{"formula": "Zr2RhPt3Si4", "sg": "P-4m2", "case": "neutral Si vacancy (site 1 of 3), 40-atom cell", "xc": "PBEsol", "near-Fermi-level density of states (DOS, window half-width ≈ 0.4 eV) [states/eV per atom]": 0.359}
{"formula": "CaFeO2", "sg": "P4/mmm", "xc": "r²SCAN", "remark": "doubtful: the run may have ended in a false, metastable or unconverged electronic or spin state", "near-Fermi-level density of states (DOS, window half-width ≈ 0.4 eV) [states/eV per atom]": 0.598, "spin polarisation near the Fermi level [%]": -99.96, "enthalpy of mixing ΔH_mix from the Fm-3m end members CaO and FeO [meV per atom]": 145.1}
{"formula": "Nb3Au2", "sg": "I4/mmm", "case": "Ca incorporated on the Au sublattice, 1 in 10", "xc": "HSE06", "substitutional energy [eV]": 1.5}
{"formula": "Sr3ZnN", "sg": "Pm-3m", "case": "neutral Zn vacancy, 35-atom cell, from the pure elements", "xc": "PET-OMat-S (machine-learned potential)", "E_f [eV]": 0.5}
{"formula": "Sr5Au2Ag", "sg": "Fmmm", "case": "Ni incorporated on the Au sublattice, 1 in 8", "xc": "r²SCAN", "near-Fermi-level density of states (DOS, window half-width ≈ 0.4 eV) [states/eV per atom]": 0.621}
{"formula": "Ca4MgAg", "sg": "P4/mmm", "case": "neutral Ag interstitial, 24-atom cell", "xc": "HSE06", "near-Fermi-level density of states (DOS, window half-width ≈ 0.4 eV) [states/eV per atom]": 0.695}
{"formula": "alpha-Mg2C3(001) slab", "case": "5.6 Å film", "xc": "r²SCAN", "ionisation energy [eV]": 3.5}
{"formula": "NbW4S8Se2", "sg": "Cm", "case": "2D form, 2 layers", "xc": "LDA", "near-Fermi-level density of states (DOS, window half-width ≈ 0.2 eV) [states/eV per atom]": 0.261}
{"formula": "LiHfPtAl", "sg": "F-43m", "case": "Zn incorporated on the Al sublattice, 1 in 8", "xc": "DD-RSH-CAM", "remark": "doubtful", "total magnetization of the cell [μB]": 1}
{"formula": "Ba2SrLaRuZnO8", "sg": "Amm2", "xc": "r²SCAN", "ΔEf [eV per atom]": -2.6}
{"formula": "BaSrCa2Te8", "sg": "P422", "xc": "SCAN0", "theoretical energy band gap [eV]": 1.7}
{"formula": "ScAlO3 perovskite", "sg": "Pnma", "case": "H incorporated on the O sublattice (site 1 of 2), 1 in 24", "xc": "PBEsol", "total magnetization of the cell [μB]": 1, "maximum atom-resolved spin moment [μB]": 0.290}